MS-PBEl run on TiPd2Au4 in C2/m, Sc substituting for Ti, 1 in 4 (remark: doubtful: it includes the strain energy of another functional's geometry) finished: energy of substitution = -0.78 eV
WC run on Si2N2O (disilicon dinitride oxide) in Cmc21, orthorhombic, In_Si, 1 in 16 (remark: doubtful: it includes the strain energy of another functional's geometry) finished: energy of substitution = 6.12 eV
HSE06 hybrid DFT run on Sr3AlO4F in I4/mcm, tetragonal, Cd_Al, 1 in 4 (remark: doubtful: it includes the strain energy of another functional's geometry) finished: energy of substitution = 8.54 eV
PET-OMAD-S (machine-learned potential) run on L1₂-ordered Pt3Ag, Ca_Ag, 1 in 8 finished: energy of substitution = -2.27 eV